Simulation summary

Calculations on a Ga atom (bonded to 3 Cl, and to Si of the surface) of intact adsorbed GaCl3 on clean Si(100)-p(2×2) with buckled dimers (surface coverage 0.85 nm⁻²) with r²SCAN+rVV10 (remark: partly dissociated, with a bond stretched by over 18%; at best metastable, as a reacted form is lower) yield a minimum bond distance r_min(Ga–Cl) of 2.12 Å, a largest bonded Ga–Cl distance of 2.59 Å, a Ga–Si bond length to the surface of 2.40 Å and a Δz above the uppermost heavy atom of the adsorbate-free surface of 1.6 Å.